DFT results

Q: What does vdW-DF-C09 give for the point defect Hf_Ti (site 1 of 2) in monoclinic Ti₃CN₂ (C2/m, No. 12) (1 of 15 replaced) (remark: doubtful: it includes the strain energy of another functional's geometry)?
A: The energy of substitution is 0.33 eV.

Task: estimate the MS2 result for tetragonal PbCdBaO₄ (I4mm, No. 107) (remark: doubtful: it includes the strain energy of another functional's geometry).
Answer: ΔE_mix vs. I4/mmm Ba₂PbO₄ and I4/mmm Cd₂PbO₄ 35.75 meV per atom

Q: What does DFT (r2SCAN) give for orthorhombic TiZr₃N₂(010) (Amm2, No. 38) (11.5 Å thick film)?
A: The work function is 3.34 eV.

Q: What does DFT (r2SCAN) give for the (010) surface of IrPd2NiGe2 (P21/m) (3.8 Å film)?
A: The surface energy is 1.61 J/m².

Task: estimate the PBE+D3 result for the point defect C_N in c-BN (1 of 27 replaced) (remark: doubtful: it includes the strain energy of another functional's geometry).
Answer: energy of substitution 4.41 eV

Task: estimate the RPBE result for monoclinic V₂Mo₂Se₃Te₅ (Pm, No. 6) (remark: doubtful: it includes the strain energy of another functional's geometry).
Answer: heat of formation -0.30 eV atom⁻¹

Q: What does PBE+D3(BJ) give for NbSe2 (Cm) (remark: doubtful)?
A: The average DOS within approximately ±0.4 eV of the Fermi level is 0.705 states/eV per atom.

Task: estimate the SevenNet-0 (machine-learned potential) result for NaLaCd4P4 (P2/m).
Answer: bulk modulus B 54 GPa

Q: What does GFN1-xTB (tight binding) give for GaAl5As6 (Pmm2)?
A: The V/N is 22.0 Å^3/atom.

As measured, W (Im-3m) has a bulk modulus of 310 GPa (bcc, 298 K).
Q: What does EAM (force field) give for W?
A: The bulk modulus B is 308 GPa.

Q: What does SevenNet-0+D3(BJ) (machine-learned potential) give for the neutral point defect V_Mo in hexagonal MoWSe₄ (P-6m2, No. 187) (24-atom cell, μ_i = μ_i(pure element))?
A: The formation enthalpy is 3.70 eV.

Q: What does DFT (LDA) give for tetragonal AlRu₂Ta(110) (P4/mmm, No. 123) (6.6 Å thick film)?
A: The work function is 4.95 eV.

Q: What does r2SCAN+D3(BJ) give for S substituting for N (site 4 of 5) in Sc2In2GaN5 (Cm) (1 in 15)?
A: The computed largest E_g near the Fermi energy is 1.979 eV and the computed E_LUMO − E_HOMO is 0.000 eV.

Q: What does PBE+D3 give for the (11-20) surface of InGa2SbAs2 (P3m1) (4.3 Å film) (remark: doubtful: it includes the strain energy of another functional's geometry)?
A: The surface energy is 0.52 J/m².

Q: What does DFT (r2SCAN) give for orthorhombic GaIn₂AsSb₂(010) (Imm2, No. 44) (13.5 Å thick film)?
A: The E_vac − E_VBM is 4.64 eV.

Q: What does DFT (LDA) give for monoclinic PtSnS₃Se (Pm, No. 6)?
A: The harmonic mean of the directional hole effective masses is 0.335 m_e.